compound	symmetry	system	method	average surface stress (f_xx + f_yy)/2 (positive in tension) [N/m]
LiLaBi₂(100)	P4/nmm	LiLaBi₂ termination above LiLaBi₂	r2SCAN+rVV10	0.1
La₂Au₄GeSi₃(112)	P4̄m2	AuSi termination above La₂Au₂GeSi	r2SCAN meta-GGA	1.8
SmOs2	P63/mmc	(0001) surface, ending in half a plane of Os over Sm	r2SCAN meta-GGA	0.1
InIrO₄(001)	P2₁/c	O termination above O and InIr	r2SCAN meta-GGA	2.3
ScMg₂Rh(101)	I4/mmm	half a layer of Mg termination above Sc	r2SCAN meta-GGA	0.8
ilmenite cadmium metastannate(0001)	-	Cd termination above 3 O	r2SCAN meta-GGA	-1.2
HoCd₂(0001)	P6/mmm	half a layer of Ho termination above 2 Cd	r2SCAN meta-GGA	0.0
NbMn₂P₁₂(001)	C2/c	P termination above Mn	r2SCAN meta-GGA	0.8
Sr3MgGe2	Ibam	(010) surface, ending in Sr over Ge	r2SCAN meta-GGA	0.8
InTe₂Se(101̄)	P2₁/m	Te (out of TeSe) termination above Se (out of TeSe) and Te	r2SCAN+rVV10	1.0
CaPdIn(001)	Pnma	Ca termination above Pd	r2SCAN meta-GGA	0.6
CaBe2Ge2-type UCo₂P₂(100)	-	UCo₂P₂ termination above UCo₂P₂	r2SCAN meta-GGA	2.9
Fe₃GaGe₂(101̄1)	P6/mmm	half a layer of Fe termination above Ge	r2SCAN meta-GGA	1.1
Rh₂CoSn(001)	I4/mmm	half a layer of CoSn termination above 2 Rh	r2SCAN meta-GGA	1.2
TmPtAl	Pnma	(001) surface, ending in Tm over Pt	r2SCAN meta-GGA	1.8
Ag₂SnGeS₄(010)	Pmn2₁	2 S termination above 2 Ag	r2SCAN meta-GGA	0.2